We ran DFT-r2SCAN on Y2Sc3S4 in P-3m1 and found that its mean Bader charge (Y) is 1.72 e, its mean Bader charge (Sc) is 1.11 e and its mean Bader charge (S) is -1.69 e.
We ran DFT-r2SCAN on Tl2Ni2US4 in C2/m and found that its volume is 22.1 Å³ per atom.
When scheelite-type CaZnF4 is calculated with DFT-r2SCAN, the field gradient Vzz (Ca) is -0.52 ×10²¹ V/m², the field gradient's asymmetry (Ca) is 0.00, the quadrupole coupling size (Ca) is 0.517 MHz, the highest NQR line (Ca) is 0.111 MHz, the field gradient Vzz (Zn) is 3.07 ×10²¹ V/m² and the field gradient's asymmetry (Zn) is 0.00.
We ran r²SCAN + spin-orbit coupling on KNa2Sn2Br7 in Imm2 and found that its valence spin splitting is 2 meV, its valence spin splitting coefficient α is 0.25 eV Å, its conduction spin splitting is 10 meV and its conduction spin splitting coefficient α is 0.27 eV Å.
We ran DFT-r2SCAN on TiV3Zn2C2 in P3m1 and found that its nearest neighbours (V–C) is 2.00 Å, its nearest neighbours (Ti–C) is 2.08 Å and its nearest neighbours (V–Zn) is 2.73 Å.
We ran r²SCAN+rVV10 on Zr2TiTe6 in C2/m and found that its electrons per atom (filled shells, Zr 4d) is 2.9, its electrons per atom (filled shells, Ti 3d) is 2.7, its band centre from the Fermi level (filled shells, Ti 3d) is -2.40 eV, its electrons per atom (filled shells, Te 5s) is 1.8, its band centre from the Fermi level (filled shells, Te 5s) is -11.13 eV and its electrons per atom (filled shells, Te 5p) is 4.4.
Experimentally, Co2P (Pnma) has a formation enthalpy of -196 kJ/mol (298 K). We ran DFT-r2SCAN on Co2P in Fm-3m and found that its formation energy is -0.46 eV per atom.
When NiPt3 in Imm2 is calculated with DFT-r2SCAN, the log moment slope with log volume is 0.49 and the hydrostatic bulk modulus is 235 GPa.
We ran DFT-r2SCAN on NaIr4S8 in Cm and found that its states at the Fermi level is 0.30 per eV per atom.
When CsKGeBr4 in I4mm is calculated with r²SCAN+rVV10, the electrons per atom (filled shells, Ge 4p) is 1.7, the electrons per atom (filled shells, Br 4p) is 5.5 and the band centre from the valence band top (filled shells, Br 4p) is -2.85 eV.
When C9H13ClO4 in P21 is calculated with r²SCAN+rVV10, the electrons per atom (filled shells, Cl 3p) is 5.2 and the band centre from the valence band top (filled shells, Cl 3p) is -1.82 eV.
We ran DFT-r2SCAN on Y2Pt12Si7 in P-3 and found that its unscreened plasma energy of free electrons is 2.37 eV, its least unscreened plasma energy over polarisations is 1.92 eV, its lowest plasmon is 19.12 eV, its plasmonic quality −ε1/ε2 at 633 nm is 0.07, its sunlight absorbed by an opaque piece is 45 % and its daylight through a 10 nm film is 30 %.
We ran DFT-r2SCAN on MoFe2B4 in Immm and found that its largest spin moment within a sphere is 1.92 μB.
When Ca2Pd4Ge3 in Cmce is calculated with DFT-r2SCAN, the reflectance (450 nm) is 44 %, the reflectance (550 nm) is 56 %, the reflectance (633 nm) is 62 % and the reflectance (650 nm) is 62 %.
We ran r²SCAN+rVV10 on Sn3TeSeS in P21/m and found that its electron mass (at 12° from c) is 0.18 m_e and its electron mass (across that direction) is 0.20 m_e.
We ran DFT-r2SCAN on HfCuAg in P4/nmm and found that its nearest neighbours (Hf–Cu) is 2.65 Å and its nearest neighbours (Ag–Ag) is 2.80 Å.
When Na2CaThF8 in I-4m2 is calculated with DFT-r2SCAN, the energy above hull is 6 meV/atom, the cohesive energy is 5.37 eV/atom, the density is 4.68 g/cm³ and the formation energy with spin-orbit coupling is -3.933 eV/atom.
When La3DyO6 in R-3 is calculated with r²SCAN shifted to the HSE06 gap, the refractive index at long wavelengths is 1.93, the electronic permittivity is 3.74, the refractive index at 589 nm is 1.97, the birefringence at long wavelengths is 0.009, the birefringence at 589 nm is 0.010 and the Abbe number is 39.
We ran r²SCAN+rVV10 on ordered Sr0.25Ca0.75Se in Cmmm and found that its shear modulus is 35.2 GPa, its Young's modulus is 86.2 GPa, its Poisson ratio is 0.22, its density is 4.04 g/cm³, its hydrostatic bulk modulus is 51.9 GPa and its universal anisotropy index is 0.45.
We ran DFT-r2SCAN on NiPSe in P213 and found that its volume is 15.4 Å³ per atom.
When recoil-free γ-ray resonance absorption by tin-119 in BiAm3Sn4O14 in R-3m is calculated with DFT-r2SCAN, the mean isomer shift against CaSnO3 or SnO2 is 0.14 mm/s.
When Co3OF5 in Amm2 is calculated with r²SCAN+U, the electron effective mass is 21.00 electron masses.
We ran DFT-r2SCAN on CaPd4InSn2 in R-3m and found that its plasma frequency is 5.94 eV, its rms Fermi velocity is 8.76 ×10⁵ m/s, its resistivity times mean free path is 12.3 ×10⁻¹⁶ Ω m², its lowest plasma frequency is 5.20 eV, its highest plasma frequency is 6.27 eV and its resistivity times mean free path along best axis is 11.0 ×10⁻¹⁶ Ω m².
When Fe8Sn in I4/mmm is calculated with DFT-r2SCAN, the unscreened plasma energy of free electrons is 5.26 eV, the least unscreened plasma energy over polarisations is 5.11 eV, the lowest plasmon is 17.22 eV, the plasmonic quality −ε1/ε2 at 633 nm is 0.22, the sunlight absorbed by an opaque piece is 36 % and the daylight through a 10 nm film is 27 %.